Computed values

Calculations on the band of the bend of NH bonded to two Si (the higher in wavenumber of 2 such; one mode per cell) at the reacting site before the step O-H* + SiMe3(NMe2) → O-SiMe3* + HNMe2 on β-Si₃N₄(0001) surface terminated with 6.0 OH and 6.0 NH per nm² (cell area 1.5 nm²) with rev-vdW-DF2 (remark: not checked against measurements) yield an infrared intensity (per cell, field normal to the surface) of 10 km/mol.
With r2SCAN+rVV10, we obtain for the band of the torsion of NH2 bonded to Al (mixed with the wag of NH2 bonded to Al; one mode per cell) at the reacting site after the step N-H* + N-Hf(NH2)3* → (N)2Hf(NH2)2* + NH3 (earlier: HfCl4 binds at N-H and loses Cl as HCl, then NH3 replaces the grafted group's Cl with NH2, releasing HCl (three times)) on NH₂/H-terminated AlN(10-10) (one NH₂ on each surface Al, one H on each surface N) (cell area 0.9 nm²) (remark: not checked against measurements; the product may have lower forms; less sure, as it couples to atoms that were held) an infrared intensity (per cell, field normal to the surface) of 7.9 km/mol.
Calculations on the band of the rock of SH2 bonded to Zn (mixed with the wag of SH2 bonded to Zn; the lower in wavenumber of 2 such; 2 modes per cell) at the reacting site before the step S-H* + HfCl4 → S-HfCl3* + HCl on zinc-blende ZnS(110) slab bearing two intact H₂S, one SH and one H for every three surface Zn atoms (cell area 1.2 nm²) with DFT-PBEsol (remark: not checked against measurements) yield an infrared intensity (per cell, field normal to the surface) of 0.7 km/mol.
With DFT-PBEsol, we obtain for the band of the scissor of GeH2 bonded to Ge and Si (one mode per cell) at the reacting site after the step Ge2H6(g) → Ge2H5* + H* (at the two atoms of one dimer (bare Si and bare Si)) on otherwise H-passivated Si(001)-(2×1) surface (cell area 2.4 nm²) (remark: not checked against measurements; the product may have lower forms; rough, from few k-points) an infrared intensity (per cell, summed over both in-plane directions) of 43 km/mol.
With r2SCAN+rVV10, we obtain for the band of the bend of CH bonded to two C and Ru (mixed with the bend of CH bonded to two C; skeletal bend at CH bonded to two C and Ru; the 5th highest in wavenumber of 6 such; 2 modes per cell) at the reacting site before the step C5H5* + H* → CpH (earlier: CpH dissociates at a bond to H) on bare (0001)-oriented Ru (cell area 1.0 nm²) (remark: not checked against measurements) an infrared intensity (per cell, field normal to the surface) of 8.5 km/mol.
With r2SCAN+rVV10, we obtain for the band of the Ge-H stretch of GeH bonded to Ge and two Si (one mode per cell) at the reacting site before the step O-H* + SiMe3(NMe2) → O-SiMe3* + HNMe2 on Si₀.₅Ge₀.₅(100) surface with OH on the dimer Si and H on the dimer Ge, in a zigzag pattern along each row (cell area 1.2 nm²) (remark: not checked against measurements; one random arrangement of the alloy) an infrared intensity (per cell, field normal to the surface) of 26 km/mol.
With rev-vdW-DF2, we obtain for the band of the O-H stretch of weakly hydrogen-bonded OH bonded to Si (the higher in wavenumber of 2 such; one mode per cell) at the reacting site before the step Hf-O-H* + AlMe3 → Hf-O-AlMe2* + CH4 (earlier: HfCl4 binds at O-H and loses Cl as HCl, then H2O replaces the grafted group's Cl with OH, releasing HCl (three times)) on α-cristobalite SiO₂(101) slab bearing 4.9 single silanols (≡Si-OH) per square nanometer of surface (cell area 1.6 nm²) (remark: not checked against measurements) an infrared intensity (per cell, field normal to the surface) of 2.9 km/mol.
Calculations on the band of the O-H stretch of hydrogen-bonded OH bonded to two Hf and Mo (one mode per cell) at the reacting site after the step N-H* + MoO2Cl2 → N-MoO2Cl* + HCl on aminated monoclinic HfO₂(001) with 3.8 bridging NH₂ and 3.8 bridging OH per square nanometre (cell area 1.1 nm²) with DFT-PBEsol (remark: not checked against measurements; the product may have lower forms; rough, from few k-points) yield an infrared intensity (per cell, summed over both in-plane directions) of 360 km/mol.